Task: estimate the r2SCAN+rVV10 result for the etch step (*Ge)2GeF2 + HF(g) + HF(g) → (*Ge)GeF3 + *GeH + HF(g) (HF breaking the Ge-Ge back bond, with a second HF as the proton's relay; once the site has reacted with 1 HF) on Ge(100)-(2×1):H with one H per dimer atom (1.28 nm² surface cell) (remark: not checked against measurements).
Answer: co-adsorption energy of both molecules before reaction (negative if bound) -0.97 eV, reaction energy (from the separated reactants to the separated products) -0.12 eV, reaction energy (from the separated reactants to the adsorbed products, before desorption) -0.42 eV and desorption energy of the gaseous product 0.29 eV

Q: What does RPBE//r2SCAN+rVV10 give for the etch step (*N)SiF3 + HF(g) + HF(g) → *NH + HF(g) + SiF4(g) (HF breaking the last Si-N back bond, with a second HF as the proton's relay; once the site has reacted with 2 HF) on amorphous Si3N4 with 4.3 NH2 and 4.3 NH per nm² (initial Si site coordination: 3 F at 1.58/1.58/1.58 Å + 1 N at 1.67 Å, A_cell = 1.16 nm²) (remark: not checked against measurements; a proton is already shared or passed in the adsorbed state; one patch of a glass that a learned potential made; one site of one small amorphous model; the surface is metastable, as it has a lower form)?
A: The co-adsorption energy of both molecules before reaction (negative if bound) is -0.97 eV.

Task: estimate the HSE06-D3(BJ)//r2SCAN+rVV10 with a ωB97M-V cluster correction result for the etch step (*O)3SiF + HF(g) + NH3(g) → (*O)2SiF2 + *OH + NH3(g) (HF breaking the Si-O back bond, with NH3 as the proton's relay) on F/α-cristobalite SiO2(101) at a coverage of 4.9 nm⁻² (1.63 nm² surface cell) (remark: not checked against measurements).
Answer: co-adsorption energy of both molecules before reaction (negative if bound) -0.96 eV, reaction energy (from the separated reactants to the separated products) -0.30 eV, reaction energy (from the separated reactants to the adsorbed products, before desorption) -0.68 eV and desorption energy of the gaseous product 0.38 eV

Task: estimate the rev-vdW-DF2//r2SCAN+rVV10 result for the etch step (*Ge)2(*GeH)Si(OH) + H2O(g) + H2O(g) → (*Ge)2Si(OH)2 + *GeH2 + H2O(g) (H2O breaking the Si-Ge dimer bond, with a second H2O as the proton's relay) on Si0.5Ge0.5(100), with OH on each dimer's Si and H on its Ge, on alternate sides of the row (at the Si that starts bonded to O at 1.66, Ge at 2.39, Ge at 2.39 and Ge at 2.46 Å, whose 2.46 Å bond breaks, 1.22 nm² cell) (remark: not checked against measurements; one random arrangement of the alloy).
Answer: co-adsorption energy of both molecules before reaction (negative if bound) -1.28 eV, reaction energy (from the separated reactants to the separated products) -0.85 eV, reaction energy (from the separated reactants to the separated products, at the best site found) -0.91 eV, reaction energy (from the separated reactants to the adsorbed products, before desorption) -1.13 eV and desorption energy of the gaseous product 0.28 eV